IrAl3 [P6_3/mmc], Na3As structure, under uniaxial tensile stress along [10-10] / r²SCAN / Young's modulus E in the linear elastic regime: 131 GPa
ZrN [Fm-3m], under uniaxial tension along [211], all other stress components relaxed / r²SCAN / Young's modulus E in the linear elastic regime: 357 GPa
Ti5Si3 [P6_3/mcm], Mn5Si3 structure, under uniaxial tensile stress along [10-10] / r²SCAN / Young's modulus E in the linear elastic regime: 251 GPa